First-principles data

Compound & Case & Theory & Remark & Charge state stable throughout the band gap of amorphous In2O3 [e] \\
\hline
carbon substituting for oxygen near the interface of amorphous HfO2 on amorphous In2O3 & 6.4 Å into the amorphous In2O3 from interface 1 & TASK & one site in one model; shallow levels aren't counted; includes a wider rearrangement of the stack & 4 \\